Simulation summary

crystal & space group & case & method & electron band mass [m₀] & experiment \\
\hline
ordered In$_{0.5}$Al$_{0.5}$N & P3m1 & - & LDA & 0.16 & - \\
Ga3Al2N5 & Imm2 & - & rSCAN & 0.24 & - \\
Pb3In2O5F2 & I4/mmm & - & LDA+U & 0.48 & - \\
AlGaO$_{3}$ & R-3 & - & GGA-PBE & 0.31 & - \\
La2YScO6 & P3m1 & - & AM05 & 1.59 & - \\
rhombohedral barium titanium oxide & - & +1.6% biaxial strain in the (10-10) plane & SCAN & 1.11 & unstrained BaTiO3 (P4mm): electron mass = 6.5 m_e \\
Al$_{2}$Ga$_{6}$TeSe$_{7}$ & P3m1 & -1% biaxial strain in the (10-10) plane & PBE+D3(BJ) & 0.36 & - \\
Ga3AlP2As2 & R3m & - & GGA-PBE & 0.08 & - \\